Computed values

Within rev-vdW-DF2, an adlayer of N(CH3)2 on Mo/Si-terminated tetragonal MoSi2(110) (1.25 nm² cell) (remark: not checked against measurements) is found to have an adlayer formation energy per adsorbate at 0.8 nm⁻², from CH₄(g), NH₃(g) and H₂(g) of 1.07 eV, an adlayer formation energy per adsorbate at 1.6 nm⁻², from CH₄(g), NH₃(g) and H₂(g) of 1.14 eV, an adlayer formation energy per adsorbate at 2.4 nm⁻², from CH₄(g), NH₃(g) and H₂(g) of 1.11 eV, an adlayer formation energy per adsorbate at 3.2 nm⁻², from CH₄(g), NH₃(g) and H₂(g) of 1.13 eV, an adlayer formation energy per adsorbate at 4.0 nm⁻², from CH₄(g), NH₃(g) and H₂(g) of 1.24 eV and an adlayer formation energy per adsorbate at 4.8 nm⁻², from CH₄(g), NH₃(g) and H₂(g) of 1.36 eV. I/ε-TaN(101̄1) (atomic adlayer, N-terminated substrate) (slab area 1.12 × 10⁻¹⁴ cm² per cell) was studied in optB88-vdW//rev-vdW-DF2 (remark: not checked against measurements), where its mean energy of formation per adsorbate from I2(g) at 6.3 per nm² equals -2.04 eV. Within rev-vdW-DF2, an adlayer of atomic H on Mo(111) (1.2 nm² cell) is found to have a mean energy of formation per adsorbate from H₂(g) at 17.5 per nm² of -0.46 eV. an adlayer of RhCp on Si-terminated MnP-type RhSi(011) (axes b < a < c) (slab area 1.58 × 10⁻¹⁴ cm² per cell) was studied in optB88-vdW//rev-vdW-DF2 (remark: not checked against measurements), where its E_f per adsorbate at 0.6 nm⁻² (average, referenced to Rh(s), CH₄(g) and H₂(g)) equals 4.45 eV, its E_f per adsorbate at 1.3 nm⁻² (average, referenced to Rh(s), CH₄(g) and H₂(g)) equals 4.42 eV, its E_f per adsorbate at 1.9 nm⁻² (average, referenced to Rh(s), CH₄(g) and H₂(g)) equals 4.39 eV, its E_f per adsorbate at 2.5 nm⁻² (average, referenced to Rh(s), CH₄(g) and H₂(g)) equals 4.35 eV, its E_f per adsorbate at 3.2 nm⁻² (average, referenced to Rh(s), CH₄(g) and H₂(g)) equals 4.61 eV and its E_f per adsorbate at 3.8 nm⁻² (average, referenced to Rh(s), CH₄(g) and H₂(g)) equals 4.89 eV. surface-bound CN on the mixed Al/Rh-terminated (110) plane of RhAl (slab area 1.01 × 10⁻¹⁴ cm² per cell) was studied in rev-vdW-DF2 (remark: not checked against measurements; at best metastable in rev-vdW-DF2; lies above a mixture of thinner and denser layers in rev-vdW-DF2; may be far too high, as forms that rebuild the surface were set aside), where its adlayer formation energy per adsorbate at 12.9 nm⁻², from CH₄(g), NH₃(g) and H₂(g) equals 3.47 eV. Within r2SCAN+rVV10//rev-vdW-DF2, surface-bound CN on the mixed Co/Si-terminated (100) plane of CoSi (slab area 1.17 × 10⁻¹⁴ cm² per cell) (remark: not checked against measurements; at best metastable in rev-vdW-DF2; a forced packing, past saturation; the slab's lower magnetic state isn't used) is found to have an adlayer formation energy per adsorbate at 13.7 nm⁻², from CH₄(g), NH₃(g) and H₂(g) of 3.78 eV. surface-bound CH on the mixed Ni/Si-terminated (111) plane of NiSi (slab area 1.16 × 10⁻¹⁴ cm² per cell) was studied in RPBE//rev-vdW-DF2 (remark: not checked against measurements; the surface itself rearranges; lies above a mixture of thinner and denser layers in rev-vdW-DF2), where its adlayer formation energy per adsorbate at 8.6/nm², with gaseous CH₄ and H₂ as reference states equals 1.70 eV. Within r2SCAN+rVV10//rev-vdW-DF2, an adlayer of atomic Al on Al/Ir-terminated IrAl(110) (1.02 nm² cell) (remark: not checked against measurements; lies above a mixture of thinner and denser layers in rev-vdW-DF2) is found to have a mean energy of formation per adsorbate from Al(s) at 5.9 per nm² of -0.61 eV and a mean energy of formation per adsorbate from Al(s) at 7.8 per nm² of -0.55 eV.